amorphous Fe67Si20Hf13; r2SCAN meta-GGA (remark: a learned potential made the glass); mass density (ρ) 8.41 g/cc